Simulation summary

Q: What does rev-vdW-DF2 give for Ti(NH)Br4(ads) → TiBr4(ads) + NH(ads) on mixed-terminated (N/Ti) TiN(100) (remark: this method missed its lab check)?
A: The activation barrier relative to the adsorbed reactant is 2.12 eV.

Q: What does r²SCAN+rVV10 give for the band of the C-H stretch of CH2 bonded to C and N (the higher in wavenumber of 2 such; one mode per cell) at the reacting site before the step O-H* + O-Hf(NEtMe)3* → (O)2Hf(NEtMe)2* + HNEtMe (earlier: Hf(NEtMe)4 binds at O-H and loses NEtMe as HNEtMe) on OH-terminated amorphous SiO2 (4.1 OH nm⁻²) (1.5 nm² supercell) (remark: such values missed their lab check in r2SCAN+rVV10; one small patch, and a learned potential made the glass)?
A: The harmonic normal-mode frequency is 3003 cm-1, the anharmonic wavenumber estimated from a Morse potential is 2865 cm-1 and the ω_harm (D in place of H) is 2222 cm-1.

Q: What does harmonic transition-state theory on RPBE//rev-vdW-DF2 give for breakdown of RhCl(PF3)* into RhCl* and PF3* on an Rh(111) surface carrying a preadsorbed N layer of 6.0 atoms per nm² (1.01 nm² surface supercell) (remark: the layer rearranges into a lower form than its reference; the layer has a lower arrangement that the search missed)?
A: The log10 of the reverse rate constant in s⁻¹ at 300 °C, per site at unit coverages is 1.2.

Q: What does rev-vdW-DF2 + harmonic transition-state theory give for outward diffusion of F at the Si-terminated C54-TiSi2(111) surface (axes a < b < c, 1.5 F atoms/nm², from its most stable site up to 2.15 Å deep to that on the surface) (remark: not checked against measurements; the clean surface is partly reconstructed; almost no barrier, so only a formal rate)?
A: The log₁₀ rate constant (s⁻¹) at 200 °C is 12.6, the log₁₀ rate constant (s⁻¹) at 300 °C is 12.7 and the log₁₀ rate constant (s⁻¹) at 400 °C is 12.7.

Task: estimate the B2GP-PLYP-D3(BJ)//ωB97X-D3(BJ) result for H atom loss from gaseous HSCH2CH2SH to form HSCHCH2SH (parent molecule: 1,2-ethanedithiol) (remark: not checked against measurements).
Answer: energy required to break the bond at T = 0 K 3.85 eV

Task: estimate the ωB97M-V//PBE0-D3(BJ) result for the gas-phase reaction TeF2 + H2O → TeF(OH) + HF (remark: not checked against measurements).
Answer: ΔH_298K for the reaction 6.3 kJ/mol, ΔG_r at 298 K and 1 bar 6 kJ/mol, ΔG_r at 500 K and 1 bar 6 kJ/mol and ΔG_r at 700 K and 1 bar 5 kJ/mol

Task: estimate the ωB97M-V/SMD//B3LYP-D4 result for the oxidation of the Si-Si bond in the silicon cluster model Si(SiH3)2(OH)-SiH3 by HOCl in aqueous solution (microsolvated by 3 additional waters, 1 mol/L etchant, concerted oxidation) (remark: this method missed its lab check).
Answer: ΔG_RC relative to isolated reactants (T = 25 °C) 23.5 kJ/mol, Gibbs energy of the transition state relative to the separated reactants (2 Si-O bonds form, Si-Si breaks, O-Cl breaks and 2 H transfers, 25 °C) 76.1 kJ/mol and Gibbs free energy change from the separated reactants to the product complex at 25 °C -434.8 kJ/mol

Task: estimate the HSE06-D3(BJ)//r²SCAN+rVV10 result for the reaction C6H11* + H2 → C6H12 + H* at a full inhibitor layer of 3-hexyne (bound by hexyne + H* → C6H11*; 2.5 per nm²) on a-HfO2 with a surface OH coverage of 6.7 per nm² (1.19 nm² surface unit cell) (remark: r2SCAN+rVV10 missed its lab check on layers' densities and losses; one patch of a glass that a learned potential made).
Answer: reaction energy from the separated reactants to the separated products -0.25 eV